First-principles data

crystal & symmetry & case & method & result & measured \\
\hline
SbBr2Cl9 & P-1 & - & r²SCAN+rVV10 & density 2.91 g/cm³; energy above competing phases 23 meV/atom; cohesive energy 1.97 eV/atom & - \\
Ir₃MoO₈ & Immm, No. 71 & - & r²SCAN & largest atomic moment 0.61 μB; magnetisation 0.00 T; size of the spin polarisation at Fermi level 0.00 %; lead of parallel spins over the best other order -24.2 meV per magnetic atom & - \\
FeScTaO₅ & P2₁/c, No. 14 & - & r²SCAN+U & volume 11.7 Å³ per atom & - \\
SrLaCuRuO₆ & Pc, No. 7 & - & r²SCAN+U & volume 12.3 Å³ per atom & - \\
Ba₂SnO₃ & Pnma, No. 62 & - & r²SCAN & volume 21.1 Å³ per atom & - \\
Mo3B4O15 & Pm & - & r²SCAN & bulk modulus 28 GPa & - \\
Ag₂MgSiSe₄ & I4̄, No. 82 & - & HSEsol & volume 24.4 Å³ per atom & - \\
NbV₅C₃ & C2/m, No. 12 & - & r²SCAN & density 6.10 g/cm³; energy above competing phases 106 meV/atom; cohesive energy 6.32 eV/atom; states at Fermi level 0.65 per eV per atom & - \\
SrNb₂O₅ & Pmmm, No. 47 & - & r²SCAN & volume 13.1 Å³ per atom & - \\
ZnGaPO & P2₁, No. 4 & nonmagnetic calculation & r²SCAN+rVV10 & computed least direct gap 0.06 eV & - \\
LiZn₂ScS₄ & P3̄m1, No. 164 & - & r²SCANh & computed least direct gap 3.45 eV; density 3.40 g/cm³; energy above competing phases 51 meV/atom & - \\
Cu3As2 & R-3m & - & r²SCAN+rVV10 & volume 16.0 Å³ per atom & - \\
Cu₃Sn & Pmma, No. 51 & - & GGA-PBEsol & density 9.02 g/cm³; energy above competing phases 93 meV/atom; states at Fermi level 0.26 per eV per atom & Cu3Sn (phase not stated): density 8.9 g/cm³ (298 K) \\
MnTiN₂ & P6₃mc, No. 186 & - & r²SCAN & magnetisation with spins free to turn 0.00 T; net moment per magnetic atom with spins free to turn 0.00 μB & - \\
YSc₂Ge & P2₁/m, No. 11 & - & r²SCAN & energy of formation -0.60 eV per atom & - \\
Zr₄IrSi₄ & C2/m, No. 12 & - & r²SCAN & energy of formation -1.05 eV per atom & - \\
SrZrO3 & Pnma & - & r²SCAN & energy of formation -3.59 eV per atom & formation enthalpy -1767.3 kJ/mol (298 K) \\
Sc₂ZrSiP₂S₁₂ & P1̄, No. 2 & - & r²SCAN+rVV10 & net moment 0.00 μB per atom & - \\
HfTiN & Cmmm, No. 65 & - & r²SCAN & net moment 0.00 μB per atom & - \\
Ag₄CdFe₂SnO₈ & C2/m, No. 12 & - & r²SCAN & net moment 0.00 μB per atom & - \\
alumina (Al₂O₃) & Amm2, No. 38 & - & r²SCAN & net moment 0.00 μB per atom & - \\
Ba₃Nb₂O₇ & I4/mmm, No. 139 & - & r²SCAN & energy of formation -3.07 eV per atom & - \\
Cu2MoO5 & Cmce & - & r²SCAN+U & bulk modulus 50 GPa & - \\
gallium monoxide (GaO) & P6₃/mmc, No. 194 & nonmagnetic calculation & r²SCAN & volume 13.0 Å³ per atom & - \\
ordered MgSiAs₀.₅P₁.₅(301̄) surface & C2, No. 5 & - & r²SCAN & ionization potential 5.45 eV & - \\
rhombohedral iron(III) fluoride & - & - & r²SCAN+U & density 3.65 g/cm³; energy above competing phases -275 meV/atom & density 3.5 g/cm³ \\
Ir₂MnSn & Pmmm, No. 47 & - & r²SCAN & shear modulus 91 GPa; Young's modulus 239 GPa & - \\
Mn₂Pt₂AlSi(101̄) surface & P2₁/m, No. 11 & - & r²SCAN & surface energy 1.36 J/m² & - \\
KNaVMoO₆(001) surface & P4/nmm, No. 129 & - & r²SCAN & surface energy 0.58 J/m² & - \\
K₅Ag₆TbCu₂F₃₂ & P2, No. 3 & - & HSE & volume 16.8 Å³ per atom & - \\
ordered Hg₀.₅Zn₀.₅S & I4̄2d, No. 122 & - & HSE & computed band gap 1.66 eV & - \\
Mo₃Mn(203) surface & P4/mmm, No. 123 & - & r²SCAN & surface energy 2.85 J/m² & - \\